Calculated properties

Within PBEsol, Ru6In5Sn intermetallic in Cmmm, no. 65 (+2% equibiaxial strain in (001), other strain components zero) is found to have a density of states within about 0.4 eV of the Fermi level of 1.020 states/eV per atom, an energy relative to the unstrained cell of 15.42 meV/atom and a mean in-plane stress, positive in tension of 7.411 GPa.